Calculated properties

transition-state theory on RPBE with r2SCAN+rVV10's prefactor gives one Pt adatom at the A step of Au(111), the step with a square microfacet (remark: the same calculation in r2SCAN+rVV10 missed its lab check on barriers) an on-terrace surface-diffusion hopping rate per path at 25 °C of 1.4e+09 s⁻¹, an on-terrace surface-diffusion hopping rate per path at 100 °C of 5.7e+09 s⁻¹, an on-terrace surface-diffusion hopping rate per path at 250 °C of 2.9e+10 s⁻¹ and an on-terrace surface-diffusion hopping rate per path at 400 °C of 7.1e+10 s⁻¹.
transition-state theory on RPBE with r2SCAN+rVV10's prefactor predicts that a single Al adatom at an A step (with a square microfacet), with Bi in every second site of its edge, of Al(111) (remark: the same calculation in r2SCAN+rVV10 missed its lab check on barriers; the adatom is metastable, as it's lower once it enters or rearranges the surface; the added element's arrangement is assumed; only a scale, as the barrier is under 3 kT) has an on-terrace surface-diffusion hopping rate per path at 25 °C of 3.2e+11 s⁻¹, an on-terrace surface-diffusion hopping rate per path at 100 °C of 5.2e+11 s⁻¹, an on-terrace surface-diffusion hopping rate per path at 250 °C of 9.2e+11 s⁻¹ and an on-terrace surface-diffusion hopping rate per path at 400 °C of 1.3e+12 s⁻¹.